Computed values

Compound; Symmetry; Functional; Result
Tl2Ni(SeO3)2; C2/m; r2SCAN+U+rVV10; "Bader partial charge averaged over Tl sites 0.76 e; Bader partial charge averaged over Ni sites 1.37 e; Bader partial charge averaged over Se sites 2.02 e; Bader partial charge averaged over O sites -1.15 e"
Rb5P3O10; C2/c, #15; DFT-r2SCAN; "Bader partial charge averaged over Rb sites 0.89 e; Bader partial charge averaged over P sites 3.83 e; Bader partial charge averaged over O sites -1.59 e"
barium tin fluoride (Ba4Sn2F); I4/mmm, #139; DFT-r2SCAN; "Bader partial charge averaged over Ba sites 1.22 e; Bader partial charge averaged over Sn sites -2.00 e; Bader partial charge averaged over F sites -0.89 e"
KFe(CO)3(CN)3; R-3, #148; r2SCAN+rVV10; "Bader partial charge averaged over K sites 0.88 e; Bader partial charge averaged over Fe sites 1.04 e; Bader partial charge averaged over C sites 0.98 e; Bader partial charge averaged over O sites -1.18 e; Bader partial charge averaged over N sites -1.42 e"
intermetallic BaLa2In3; P4/mmm, #123; DFT-r2SCAN; "Bader partial charge averaged over Ba sites 1.11 e; Bader partial charge averaged over La sites 1.21 e; Bader partial charge averaged over In sites -1.18 e"
C5H4MgN2O5; P21; r2SCAN+rVV10; "Bader partial charge averaged over Mg sites 1.78 e; Bader partial charge averaged over C sites 1.11 e; Bader partial charge averaged over O sites -1.32 e; Bader partial charge averaged over N sites -1.34 e; Bader partial charge averaged over H sites 0.49 e"
intermetallic WRh2Ir; Cmcm, #63; DFT-r2SCAN; "Bader partial charge averaged over W sites 1.21 e; Bader partial charge averaged over Rh sites -0.29 e; Bader partial charge averaged over Ir sites -0.62 e"
C10H14Cl4; P2_1, #4; r2SCAN+rVV10; "Bader partial charge averaged over C sites 0.05 e; Bader partial charge averaged over H sites 0.05 e; Bader partial charge averaged over Cl sites -0.30 e"